Calculated properties

compound	functional	remark	electron injection barrier [eV]	hole injection barrier [eV]
orthorhombic Sr₂Sn(100) contacted by cubic Nb₃Ge(100)	r2SCAN+rVV10 with HSE06 band edges	this method failed a lab check: a barrier's change between two metals on one substrate	-0.109	0.636
monolayer GaTe on In(001)	r2SCAN+rVV10 with HSE06 band edges	this method failed a lab check: a barrier's change between two contacts, against spectra	0.477	1.65